Calculated properties

Task: estimate the PBEsol result for Cd$_8$Hg$_2$TeS$_3$Se$_6$ in Pm, no. 6.
Answer: density ρ 5.952 g/cm³, mean nearest-neighbor separation 2.590 angstrom, c 17.68 angstrom, conventional unit cell angle β 98.06 degrees, mean nearest-neighbour (NN) distance of sulfur for a coordination number of 4 2.558 angstrom and mean nearest-neighbour (NN) distance of tellurium for a coordination number of 4 2.773 angstrom

Q: What does PBEsol give for a (10-10)-oriented Pb$_4$Cd$_2$Se$_5$Te surface in P-3m1, no. 164 (7.4 Å thick)?
A: The ionisation energy is 4.8 eV.

Task: estimate the LDA (VWN) result for Mn$_2$GeI$_6$ in P-31m, no. 162 (remark: not the ground state).
Answer: calculated band gap 1.2 eV

Task: estimate the r2SCAN+rVV10 result for neutral N in an interstitial position in RhBi$_4$ in C2/m, no. 12 (30-atom simulation cell, Rh-rich chemical potentials) (remark: doubtful: it includes the strain energy of another functional's geometry).
Answer: formation energy 1.9 eV

Task: estimate the SevenNet-0 (machine-learned potential) result for Au$_3$Sn$_2$Sb$_2$ in C2/m, no. 12.
Answer: volume per atom 25 Å³/atom

Q: What does r2SCAN+SOC give for P at the C position (site 4 of 6) in Ta$_4$NbV$_3$C$_8$ in Pmm2, no. 25 (1 in every 16 substituted)?
A: The ΔE$_{sub}$ is 2.0 eV.

Task: estimate the HISS result for TaNb$_6$ in I4/mmm, no. 139.
Answer: DOS within ~0.4 eV of E$_F$ 1.151 states/eV per atom

Q: What does PET-OMAD-S (machine-learned potential) give for MgHf$_4$In$_5$ in P4/mmm, no. 123 (remark: without LO-TO splitting)?
A: The highest optical phonon frequency at Γ is 219 1/cm.

Task: estimate the r2SCAN result for the (101) surface of La2PdGa10 in I4/mmm (4.3 Å film).
Answer: DOS within ~0.2 eV of E$_F$ 0.391 states/eV per atom

Task: estimate the PET-MAD-S 1.6 (machine-learned potential) result for Cs4Pb2Cl4I3Br in Amm2.
Answer: max. Γ phonon freq. (computed cell) 260.9 1/cm and mixing enthalpy with respect to I4/mmm Cs$_2$PbCl$_2$Br$_2$ and I4/mmm Cs$_2$PbCl$_2$I$_2$ 1.248 meV/atom

Q: What does HSE06 give for a (101)-oriented rutile stannic oxide surface in P4$_2$/mnm, no. 136 (13.3 Å thick)?
A: The ionisation energy is 8.3 eV.
Measurements on SnO2 (P42/mnm) find an ionisation energy of 7.9 eV.

Q: What does rVV10 give for a 2D form of germanium monoselenide (GeSe) in R-3m, no. 166 (3 ML) (remark: doubtful)?
A: The effective mass of electrons is 0.14 m0.

Q: What does r2SCAN give for a (0001)-oriented ZrCu$_3$ surface in P6$_3$/mmc, no. 194 (4.2 Å thick) (remark: doubtful)?
A: The DOS within ~0.2 eV of E$_F$ is 0.919 states/eV per atom.

Q: What does r2SCAN give for a (010)-oriented ZnBi$_2$O$_4$ surface in C2/m, no. 12 (6.8 Å thick)?
A: The specific surface energy is 0.6 J/m2.

Q: What does PBEsol give for a (11-20)-oriented BaIr surface in P6$_3$/mmc, no. 194 (10.5 Å thick) (remark: doubtful)?
A: The DOS within ~0.2 eV of E$_F$ is 0.549 states/eV per atom.

Task: estimate the HSE06 result for ScAgTe$_2$O$_8$ in Cmmm, no. 65.
Answer: calculated band gap 0.8 eV

Q: What does PBEsol+DMFT give for a (11-20)-oriented MgLa$_2$VO$_6$ surface in R-3, no. 148 (5.5 Å thick)?
A: The highest long-lived on-site d-electron moment in the paramagnetic (PM) phase is 0.996 Bohr magnetons and the maximum short-time (τ = 0) d-shell moment is 1.572 Bohr magnetons.

Q: What does PBEsol give for a (10-10) slab of Sr$_2$CaAg$_6$ (approximately 7 Å in thickness, {11-20}-oriented in the parent hexagonal frame, copper in place of the outermost silver)?
A: The mean nearest-neighbor separation is 2.676 angstrom, the thickness d from the bottommost to the topmost atom is 4.273 angstrom and the nearest-neighbour separation between a substitutional atom and the host film is 2.527 angstrom.

Task: estimate the LDA result for S at the Cl position in Rb$_2$ZrClBr$_5$ in I4mm, no. 107 (1 in every 4 substituted) (remark: doubtful: it includes the strain energy of another functional's geometry).
Answer: ΔE$_{sub}$ 3.1 eV

Task: estimate the r2SCAN result for B substituting for Ge in Cu2GeS3 in Imm2 (1 in 5).
Answer: ΔE$_{sub}$ 0.0 eV

Q: What does r2SCAN give for La2Y2AlGa3 in P-4m2?
A: The DOS within ~0.4 eV of E$_F$ is 0.454 states/eV per atom and the mixing enthalpy with respect to Fm-3m LaYAl$_2$ and Fm-3m LaYGa$_2$ is 5.683 meV/atom.

Task: estimate the HSE06 result for Zn at the Au position in MnPd$_9$Au$_2$ in P4/mmm, no. 123 (1 in every 4 substituted).
Answer: DOS within ~0.4 eV of E$_F$ 0.462 states/eV per atom, spin polarization near the Fermi level -31.86 % and largest single-site spin moment (m$_{max}$) 4.468 Bohr magnetons

Task: estimate the LDA result for Cs$_2$Sr$_2$STe$_2$ in C2/m, no. 12.
Answer: volume per atom 41 Å³/atom

Task: estimate the HSE12 result for the (0001) surface of bismuth trisulfide (Bi$_2$S$_3$) in R-3c, no. 167 (9.3 Å thick) (remark: doubtful: it includes the strain energy of another functional's geometry).
Answer: specific surface energy 0.3 J/m2